Computed values

| Formula | Symmetry | Method | Density [g/cm³] |
|---|---|---|---|
| Cl$_{5}$Cr$_{2}$Cs$_{2}$H | Cc | r2SCAN+U+rVV10 | 3.50 |